Calculated properties

Formula; Symmetry; Method; Shear modulus (Hill average) [GPa]; Young's modulus (Hill average) [GPa]; Elastic constant C11 [GPa]; Elastic constant C12 [GPa]; Elastic constant C13 [GPa]; Elastic constant C33 [GPa]
TaSi3C4; P3m1; PET-OMat-S (machine-learned potential); 115.1; 289.5; 398.8; 108.7; 80.87; 452.6